Computed values

[HSE06 on r2SCAN geometries] InGaZnO4 in a low-density amorphous state at 5.53 g/cm³, Zn atom (neighbours O at 1.84 and 1.86 Å; nearest metal Ga at 2.56 Å; 1.8 Å from the defect) at an O vacancy (charge +1; the missing O was bonded to 2 Ga and 2 Zn; nearest metals Zn at 1.8 Å, Ga at 2.1 Å, Ga at 2.4 Å, Zn at 2.6 Å and Ga at 3.1 Å) (remark: not checked against measurements; a learned potential made the glass; the isotropic part lacks core polarization; this form is never the stable one in HSE06): isotropic ⁶⁷Zn hyperfine coupling = 190 MHz, principal ⁶⁷Zn hyperfine value (smallest in size) = 173 MHz, principal ⁶⁷Zn hyperfine value (middle in size) = 184 MHz, principal ⁶⁷Zn hyperfine value (largest in size) = 213 MHz